{"formula": "TiSBr", "sg": "P3m1", "xc": "r2SCAN+rVV10", "formation energy ΔEcp relative to the most competing phases [meV/atom]": 96, "density of states at the Fermi level [per eV per atom]": 0.42}
{"formula": "Li2MnTeO6", "sg": "P-31c", "xc": "r²SCAN", "volume per atom [A^3/atom]": 10.3}
{"formula": "Li5Ru6Rh4Si5", "sg": "I4/mmm", "xc": "r²SCAN", "computed bandgap [eV]": 0.00}
{"formula": "caesium tin bromide (CsSnBr3)", "sg": "R3c", "xc": "r²SCAN", "volume per atom [A^3/atom]": 40.1}
{"formula": "Sr2CaBr6", "sg": "Pnnm", "xc": "r2SCAN+rVV10", "volume per atom [A^3/atom]": 35.4}
{"formula": "SrY2PdO5", "sg": "P4/mbm", "xc": "HSE", "computed direct gap Eg^dir [eV]": 4.23}
{"formula": "Lu7Ni2Te2", "sg": "Imm2", "xc": "r²SCAN", "bulk modulus B0 [GPa]": 69}
{"formula": "MnF4", "sg": "Cmce", "experiment": "MnF4 (phase not stated): formation enthalpy = -1108 kJ/mol (298 K)", "xc": "r2SCAN+U", "formation energy per atom [eV per atom]": -2.38}
{"formula": "HfFeAs", "sg": "P-62m", "xc": "the learned potential PET-OMATPES, at its own relaxed structure and not DFT's", "volume V after geometry optimisation with a machine-learned force field [A^3/atom]": 15.36, "formation energy from a machine learning potential at its own optimized geometries [eV per atom]": -0.656, "energy relative to competing phases from a machine-learning potential at its own optimized geometries [meV/atom]": 112}
{"formula": "LuNi3", "sg": "R-3m", "xc": "GGA-PBE", "max. atomic moment [Bohr magnetons]": 0.21, "magnetisation μ0M [T]": 0.10, "abs((N_↑ − N_↓)/(N_↑ + N_↓)) at EF [%]": 38, "FM stabilisation energy against the most favourable competing order [meV per magnetic atom]": 2}
{"formula": "RuOs9", "sg": "R3m", "xc": "r²SCAN", "bulk modulus B0 [GPa]": 417}
{"formula": "lithium metaborate (LiBO2)", "sg": "Cc", "xc": "r²SCAN", "formation energy ΔEcp relative to the most competing phases [meV/atom]": -25}
{"formula": "Ti2Ta7C6", "sg": "R-3", "xc": "the learned potential PET-MAD, at its own relaxed structure and not DFT's", "volume V after geometry optimisation with a machine-learned force field [A^3/atom]": 12.58, "formation energy from a machine learning potential at its own optimized geometries [eV per atom]": -0.741, "energy relative to competing phases from a machine-learning potential at its own optimized geometries [meV/atom]": 53}
{"formula": "half-Heusler ZrCoBi", "xc": "r²SCAN", "modulus of rigidity [GPa]": 70, "modulus of elasticity in tension [GPa]": 178}
{"formula": "disilicon dinitride oxide (Si2ON2)", "sg": "P42/m", "experiment": "Si2ON2 (sinoite, Cmc21): formation enthalpy = -1.917 eV/atom (298.15 K)", "xc": "r²SCAN", "formation energy per atom [eV per atom]": -1.75}
{"formula": "Ni5CuGa2Al2", "sg": "R-3m", "case": "no spin", "xc": "r²SCAN", "volume per atom [A^3/atom]": 11.6}